[r2SCAN meta-GGA] Sr29La2O32 in I4/mmm: bulk modulus = 91 GPa